Crystal	Symmetry	Case	Theory	Remark	Isotropic hf interaction constant a of ⁶⁹Ga [MHz]	⁶⁹Ga anisotropic hyperfine parameter b (A∥ = a + 2b) [MHz]
wurtzite GaN	P63mc	B on Ga's site next to interstitial Be, charge +1, spin 1/2, about Cs symmetry, nucleus: Ga with 4 N at 1.91 to 2.11 Å and 1 Be at 2.54 Å, 3.45 Å from the atom with the most spin, mean of 2 alike	DD-PBE0 on HSE06 geometries	this charge is never the stable one; the isotropic part lacks core polarization	28.0	1.87